Ti2Co3NiAl10 (Amm2) was studied in EAM (force field) (remark: doubtful: it relaxed to a cell whose proportions differ from the given one's by over 8%), where its bulk modulus equals 75 GPa.